Computed values

crystal; symmetry; functional; remark; energy of mixing from In4SnO8 and Al4SnO8 in the C2/m structure [meV/atom]
Al3InSnO8; Cm; DFT (LDA); doubtful: it includes the strain energy of another functional's geometry; 18.33